First-principles data

bare Ru(0001) slab, Cl atom (bonded to Si, and to Ru of the surface) of intact adsorbed SiCl2, θ = 0.99 nm⁻² | PBEsol ΔSCF on r2SCAN+rVV10 geometries (remark: its lab check passed, but had no case like this; at best metastable, as a reacted form is lower) | core-level Cl 2p3/2 binding energy (from the Fermi level, calibrated to one measured line) 198.76 eV
dehydrated a-SiO₂ surface carrying free OH groups (1.4 per nm²) alongside strained, exposed Si atoms, Cl atom (bonded to Hf; one of 4 alike) of intact adsorbed HfCl4, θ = 0.69 nm⁻² | PBEsol ΔSCF on r2SCAN+rVV10 geometries (remark: its lab check passed, but had no case like this; one small patch, and a learned potential made the glass; the surface is metastable, as it has a lower form; at best metastable, as a reacted form is lower) | core-level Cl 2p3/2 binding energy (from the vacuum level of the adsorbate-free surface, calibrated to one measured line) 204.97 eV
clean (100) surface of TiN, Cl atom (bonded to Si, and to Ti of the surface; Cl-Si 2.39 Å, Cl-surface Ti 2.50 Å; one of 2 alike) of intact adsorbed Si(nPr)Cl3, θ = 0.86 nm⁻² | PBEsol ΔSCF on r2SCAN+rVV10 geometries (remark: its lab check passed, but had no case like this; at best metastable, as a reacted form is lower; a bond of the surface opens) | core-level Cl 2p3/2 binding energy (from the Fermi level, calibrated to one measured line) 199.34 eV
Si(100)-(2×1):H with H–Si–Si–H dimers, Cl atom (in Cl3Ga; bonded to Ga; one of 2 alike) of reacted GaCl3 (inserted into a surface Si-Si bond), θ = 0.85 nm⁻² | HSE06 ΔSCF on r2SCAN+rVV10 geometries (remark: its lab check passed, but had no case like this; other products may be lower) | core-level Cl 2p3/2 binding energy (from the vacuum level of the adsorbate-free surface, calibrated to one measured line) 203.09 eV
fluorinated monoclinic HfO₂(001) surface with 7.6 bridging F atoms per nm², Cl atom (bonded to Mo) of intact adsorbed MoO2Cl2, θ = 0.95 nm⁻² | r2SCAN ΔSCF on r2SCAN+rVV10 geometries (remark: its lab check passed, but had no case like this; one of several forms of this termination; the surface is metastable, as it has a lower form; partly dissociated, with a bond stretched by over 18%) | core-level Cl 2p3/2 binding energy (from the vacuum level of the adsorbate-free surface, calibrated to one measured line) 204.96 eV
gaseous chlorodimethylaluminium dimer ([AlMe2Cl]2), Cl atom (bonded to 2 Al; one of 2 alike), free molecule | HSE06 ΔSCF on r2SCAN+rVV10 geometries (remark: its lab check passed, but lacked some of these elements) | core-level Cl 2p3/2 binding energy (from the vacuum level, calibrated to one measured line) 206.06 eV | core-level Cl 2p3/2 binding-energy shift (relative to Cl bonded to H in gaseous HCl) -1.33 eV
half-monolayer (2×1) phase of O in triply coordinated sites on Mo(110), Cl atom (bonded to Ta, and to 2 Mo of the surface; one of 2 alike) of intact adsorbed TaCl5, θ = 0.89 nm⁻² | r2SCAN ΔSCF on r2SCAN+rVV10 geometries (remark: its lab check passed, but had no case like this; at best metastable, as a reacted form is lower) | core-level Cl 2p3/2 binding energy (from the Fermi level, calibrated to one measured line) 198.90 eV
β-Si3N4(0001) with 6.0 NH2 and 6.0 NH per nm², Cl atom (in AlClH2N; bonded to Al; accepting an H bond from N) of the adsorbed product of the step N-AlMeCl* + NH3 → N-AlCl(NH2)* + CH4 (earlier: AlMe2Cl monomer binds at N-H and loses Me as CH4), coverage 0.67 per nm² | HSE06 ΔSCF on r2SCAN+rVV10 geometries (remark: its lab check passed, but had no case like this; the product may have lower forms) | core-level Cl 2p3/2 binding energy (from the vacuum level of the adsorbate-free surface, calibrated to one measured line) 202.51 eV
bare Ir(111) slab, Cl atom (bonded to Mo, and to Ir of the surface; Cl-Mo 2.72 Å, Cl-surface Ir 2.38 Å) of intact adsorbed MoO2Cl2, θ = 0.98 nm⁻² | r2SCAN ΔSCF on r2SCAN+rVV10 geometries (remark: its lab check passed, but had no case like this; partly dissociated, with a bond stretched by over 18%; at best metastable, as a reacted form is lower) | core-level Cl 2p3/2 binding energy (from the Fermi level, calibrated to one measured line) 197.64 eV
surface-hydroxylated (0001) α-Al₂O₃ (areal density of bridging OH = 15.3 nm⁻²), Cl atom (bonded to Ta; accepting 2 H bonds from O; one of 5 alike) of intact adsorbed TaCl5, θ = 0.73 nm⁻² | r2SCAN ΔSCF on r2SCAN+rVV10 geometries (remark: its lab check passed, but had no case like this; a bond of the surface opens) | core-level Cl 2p3/2 binding energy (from the vacuum level of the adsorbate-free surface, calibrated to one measured line) 203.25 eV
clean (110) surface of RuAl, Cl atom (bonded to Al and 2 Ru of the surface) of reacted HCl (split into Cl (on Al and Ru) and H (on Ru)), θ = 1.00 nm⁻² | r2SCAN ΔSCF on r2SCAN+rVV10 geometries (remark: its lab check passed, but had no case like this; other products may be lower) | core-level Cl 2p3/2 binding energy (from the Fermi level, calibrated to one measured line) 198.79 eV
gaseous chlorodimethylgallium (GaMe2Cl), Cl atom (bonded to Ga), free molecule | RPBE ΔSCF on r2SCAN+rVV10 geometries (remark: its lab check passed, but lacked some of these elements) | core-level Cl 2p3/2 binding energy (from the vacuum level, calibrated to one measured line) 204.78 eV | core-level Cl 2p3/2 binding-energy shift (relative to Cl bonded to H in gaseous HCl) -2.61 eV
bare a-InGaZnO₄ surface, Cl atom (bonded to Hf, and to In of the surface) of intact adsorbed HfCl4, θ = 0.86 nm⁻² | r2SCAN ΔSCF on r2SCAN+rVV10 geometries (remark: its lab check passed, but had no case like this; one small patch, and a learned potential made the glass) | core-level Cl 2p3/2 binding energy (from the vacuum level of the adsorbate-free surface, calibrated to one measured line) 204.84 eV
clean (110) surface of NiAl, Cl atom (in Cl3Si; bonded to Si, and to Al of the surface) of reacted SiCl4 (split into Cl3Si (on Al and Ni) and Cl (on Al and Ni)), θ = 1.08 nm⁻² | r2SCAN ΔSCF on r2SCAN+rVV10 geometries (remark: its lab check passed, but had no case like this; other products may be lower) | core-level Cl 2p3/2 binding energy (from the Fermi level, calibrated to one measured line) 199.20 eV